Formula & Case & Theory & Isotropic ¹³C hyperfine coupling a [MHz] & Axial ¹³C hyperfine coupling b (A∥ = a + 2b) [MHz] & Net spin on the atom (in its Voronoi cell) [electrons] & Net s spin on the atom (in its PAW sphere) [electrons] & Net p spin on the atom (in its PAW sphere) [electrons] \\
\hline
4H-silicon carbide & phosphorus–oxygen defect pair (P_{Si}–O_{C}), 4H polytype, charge +2, spin 1/2, on the hexagonal site of C and the quasi-cubic site of Si, about Cs symmetry, nucleus: C with 4 Si at 1.88 to 1.89 Å, 4.58 Å from the atom with the most spin & HSE06 hybrid DFT & 12.0 & 2.06 & 0.020 & 0.002 & 0.011 \\